* bond scission of adsorbed CH2OH that gives CHOH* and H* on iridium (111): harmonic transition-state theory on r2SCAN+rVV10//rev-vdW-DF2 (remark: the same calculation in rev-vdW-DF2 missed its lab check on barriers) log10(kf/s⁻¹) at 200 °C 10.2, log10(kf/s⁻¹) at 300 °C 10.7, log10(kf/s⁻¹) at 400 °C 11.0, log10 of the reverse rate coefficient in s⁻¹ per surface site at 300 °C, for unit coverages of the reacting species 5.8
* CHCHCCCHO(a) → CCCHO(a) + C2H2(a) on the molybdenum (321) surface: harmonic transition-state theory on rev-vdW-DF2 (remark: this method missed its lab check on barriers) log10(kf/s⁻¹) at 200 °C 7.2, log10(kf/s⁻¹) at 300 °C 8.2, log10(kf/s⁻¹) at 400 °C 8.9, log10 of the reverse rate coefficient in s⁻¹ per surface site at 300 °C, for unit coverages of the reacting species 1.4
* dissociation of adsorbed SiFCH3 into adsorbed CH3 and SiF on Si-terminated hexagonal MoSi2(10-11): harmonic transition-state theory on RPBE//rev-vdW-DF2 log10(kf/s⁻¹) at 200 °C -0.2, log10(kf/s⁻¹) at 300 °C 2.0, log10(kf/s⁻¹) at 400 °C 3.5, log10 of the reverse rate coefficient in s⁻¹ per surface site at 300 °C, for unit coverages of the reacting species 0.9
* CH2CHCH* → CHCHCH* + H* step on the Si-terminated RhSi(011) slab (MnP prototype, axes b < a < c): harmonic transition-state theory on r2SCAN+rVV10//rev-vdW-DF2 (remark: the same calculation in rev-vdW-DF2 missed its lab check on barriers) log10(kf/s⁻¹) at 200 °C 6.7, log10(kf/s⁻¹) at 300 °C 7.8, log10(kf/s⁻¹) at 400 °C 8.6, log10 of the reverse rate coefficient in s⁻¹ per surface site at 300 °C, for unit coverages of the reacting species 8.5
* dissociation of adsorbed SiI2N(CH3)2 into adsorbed N(CH3)2 and SiI2 on the Si-terminated Mo3Si(110) surface: harmonic transition-state theory on r2SCAN+rVV10//rev-vdW-DF2 (remark: the same calculation in rev-vdW-DF2 missed its lab check on barriers) log10(kf/s⁻¹) at 200 °C 3.8, log10(kf/s⁻¹) at 300 °C 5.2, log10(kf/s⁻¹) at 400 °C 6.1, log10 of the reverse rate coefficient in s⁻¹ per surface site at 300 °C, for unit coverages of the reacting species 8.8
* reaction Al(CH3)2Cl* + TiCl4* → Al(CH3)2Cl2* + TiCl3* on the Al-terminated Al3Ti(110) surface: harmonic transition-state theory on RPBE//rev-vdW-DF2 (remark: an adsorbate has partly split; close to its periodic image, so may depend on the cell's size) log10 k_fwd (s⁻¹ per site, unit coverages) at 200 °C -1.6, log10 k_fwd (s⁻¹ per site, unit coverages) at 300 °C 0.8, log10 k_fwd (s⁻¹ per site, unit coverages) at 400 °C 2.5
* CHNH2* dissociation to CHNH* + H* on the NiAl(110) surface exposing both Al and Ni: harmonic transition-state theory on r2SCAN+rVV10//rev-vdW-DF2 (remark: the same calculation in rev-vdW-DF2 missed its lab check on barriers) log10(kf/s⁻¹) at 200 °C 3.9, log10(kf/s⁻¹) at 300 °C 5.6, log10(kf/s⁻¹) at 400 °C 6.8, log10 of the reverse rate coefficient in s⁻¹ per surface site at 300 °C, for unit coverages of the reacting species 0.2
* the reaction Rh(CH3C(O)CC(CH3)O)(CO)2* → Rh(CO)2* + CH3C(O)CC(CH3)O* on Al/Rh-terminated RhAl(110): harmonic transition-state theory on rev-vdW-DF2 (remark: this method missed its lab check on barriers) log10(kf/s⁻¹) at 200 °C 11.6, log10(kf/s⁻¹) at 300 °C 11.7, log10(kf/s⁻¹) at 400 °C 11.8, log10 of the reverse rate coefficient in s⁻¹ per surface site at 300 °C, for unit coverages of the reacting species 6.5
* elementary step CH3C(CH2)N* + O* → CH3C(CH)N* + OH* on Co(0001): harmonic transition-state theory on optB88-vdW//rev-vdW-DF2 (remark: the same calculation in rev-vdW-DF2 missed its lab check on barriers) log10 k_fwd (s⁻¹ per site, unit coverages) at 200 °C 1.7, log10 k_fwd (s⁻¹ per site, unit coverages) at 300 °C 3.8, log10 k_fwd (s⁻¹ per site, unit coverages) at 400 °C 5.2, log10 of the reverse rate coefficient in s⁻¹ per surface site at 300 °C, for unit coverages of the reacting species 5.9
* step Si3H8* + Cl* → SiH3SiH2SiH2* + HCl* on CoSi2(111) with Si termination: harmonic transition-state theory on RPBE//rev-vdW-DF2 (remark: an adsorbed state has a lower form, perhaps behind a barrier; a lower path, on which other bonds change too, may exist; a lower minimum lies just before the saddle; DFT didn't follow the whole path) log10 k_fwd (s⁻¹ per site, unit coverages) at 200 °C 2.1, log10 k_fwd (s⁻¹ per site, unit coverages) at 300 °C 3.8, log10 k_fwd (s⁻¹ per site, unit coverages) at 400 °C 5.1
* the reaction Ru(cymene)* + O* → Ru(cyclo[C(CH(CH3)2)CHCHC(CH2)CHCH])* + OH* on Ru(0001), cymene: p-cymene: harmonic transition-state theory on RPBE//rev-vdW-DF2 (remark: no saddle, and the path may rise further) log10 k_fwd (s⁻¹ per site, unit coverages) at 200 °C -2.0, log10 k_fwd (s⁻¹ per site, unit coverages) at 300 °C 0.5, log10 k_fwd (s⁻¹ per site, unit coverages) at 400 °C 2.3, log10 of the reverse rate coefficient in s⁻¹ per surface site at 300 °C, for unit coverages of the reacting species 11.2
* the reaction CHCHCHCHCHC* → CHCHCCHCHC* + H* on Ni(111): harmonic transition-state theory on optB88-vdW//rev-vdW-DF2 (remark: the same calculation in rev-vdW-DF2 missed its lab check on barriers) log10(kf/s⁻¹) at 200 °C 7.5, log10(kf/s⁻¹) at 300 °C 8.6, log10(kf/s⁻¹) at 400 °C 9.3, log10 of the reverse rate coefficient in s⁻¹ per surface site at 300 °C, for unit coverages of the reacting species 8.0